Task: estimate the HSE06@PBE result for the (100) surface of indium aluminum antimonide (In2AlSb3) [I-4m2] (4.6 Å film).
Answer: ionisation energy 5.2 eV